DD-r2SCANH with spin-orbit coupling run on double perovskite Ba2ScNbO6 finished: lowest direct band-to-band transition energy minus band gap in DD-r2SCANH = 0.00 eV